Task: estimate the PBEsol result for S diffusion in bulk Rh (remark: the same calculation in r2SCAN missed its lab check).
Answer: energy penalty for substitutional occupancy by S relative to its most stable state there 0.00 eV, E(S_Rh + V_Rh pair) − E(most stable S state there) 1.40 eV and E(S interstitial or interstitialcy) − E(most stable S state there) 1.03 eV

Q: What does RPBE give for S diffusion along the coincidence interface of Cu(111) with N-terminated WC-type TaN(0001) (matched at 4:3 surface cells, rotated by 30°, TaN strained by -0.6% and -0.6%) (remark: the same calculation in r2SCAN missed its lab check; an idealized interface)?
A: The energy penalty for substitutional occupancy by S relative to its most stable state there is 0.11 eV and the E(S_Cu + V_Cu pair) − E(most stable S state there) is 0.00 eV.

Task: estimate the PBEsol result for S diffusion along the coincidence interface of Ir(111) with O-terminated α-quartz SiO2(0001) (matched at 13:4 surface cells, rotated by 13.9°, SiO2 strained by -0.4% and -0.4%) (remark: the same calculation in r2SCAN missed its lab check; an idealized interface).
Answer: energy penalty for substitutional occupancy by S relative to its most stable state there 0.31 eV, E(S_Ir + V_Ir pair) − E(most stable S state there) 0.06 eV and E(S interstitial or interstitialcy) − E(most stable S state there) 0.00 eV